Computed values

Hf-In compound Hf5In (P-62m), point defect Zr_Hf (next to 10 Hf and 2 In), 1 in 30
functional: HSE06
electronic density of states near the Fermi level (within about 0.4 eV): 0.529 states/eV per atom

Ca-Mg-Pt-Al compound Ca2MgPt4Al3 (P-4m2), point defect Cd_Mg, 1 in 4
functional: r2SCAN+D3(BJ)-ATM+SOC
electronic density of states near the Fermi level (within about 0.4 eV): 0.389 states/eV per atom

Hf-In compound Hf5In3 (P63/mcm)
functional: HSE06
electronic density of states near the Fermi level (within about 0.4 eV): 0.615 states/eV per atom

Mn2ZnC (manganese zinc carbide) (R-3m), point defect P_C, 1 in 7
functional: HSE06
electronic density of states near the Fermi level (within about 0.4 eV): 0.322 states/eV per atom
near-EF spin polarization: -10.50 %
largest local magnetic moment (spin contribution): 3.344 μB

MnFe5Ni (R3m)
functional: r2SCAN
electronic density of states near the Fermi level (within about 0.4 eV): 0.804 states/eV per atom
near-EF spin polarization: -59.58 %
largest local magnetic moment (spin contribution): 3.320 μB

Ca-Zn-Ga compound CaZn3Ga (Fmm2)
functional: PBEsol
electronic density of states near the Fermi level (within about 0.4 eV): 0.416 states/eV per atom

Ti-Co-Pd compound Ti4Co3Pd (C2/m)
functional: PBEsol
electronic density of states near the Fermi level (within about 0.4 eV): 1.246 states/eV per atom
near-EF spin polarization: 2.91 %
largest local magnetic moment (spin contribution): 0.582 μB

Y-Zn-Al compound Y4ZnAl3 (P4/mmm)
functional: r2SCAN+SOC
electronic density of states near the Fermi level (within about 0.4 eV): 0.448 states/eV per atom

La-Au compound La5Au (P4/mmm), point defect Ca_La (next to 12 La), 1 in 20
functional: r2SCAN
electronic density of states near the Fermi level (within about 0.4 eV): 1.267 states/eV per atom

MgAl11N8As4 (P3m1), far pair
functional: HSE06
electronic density of states near the Fermi level (within about 0.4 eV): 0.059 states/eV per atom

L12 Pt3Sn (Pm-3m), Cd substituting for Sn, 1 in 8
functional: HSE06
electronic density of states near the Fermi level (within about 0.4 eV): 0.333 states/eV per atom

Zr3RuRh2 (P-3m1)
functional: LDA
electronic density of states near the Fermi level (within about 0.4 eV): 0.879 states/eV per atom